DFT results

Within AM05, Li<sub>5</sub>Y (space group P6/mmm) is found to have a density of states within about 0.2 eV of the Fermi level of 0.842 states/eV per atom.
fergusonite YNbO4 (space group C2/c) was studied in PBE (remark: doubtful: it includes the strain energy of another functional's geometry), where its formation energy equals -3.2 eV per atom.
GeO<sub>2</sub>Pt (space group R-3m) was studied in PET-OMat-S (machine-learned potential), where its shear modulus (Hill average) equals 42.81 GPa, its Young's modulus (Hill average) equals 116.6 GPa, its elastic constant C11 equals 160.8 GPa, its elastic constant C12 equals 101.2 GPa, its elastic constant C13 equals 116.7 GPa and its elastic constant C33 equals 374.8 GPa.
hexagonal CdH<sub>2</sub>O<sub>2</sub> was studied in r2SCAN+D3(BJ), where its mean electron effective mass equals 0.34 electron masses.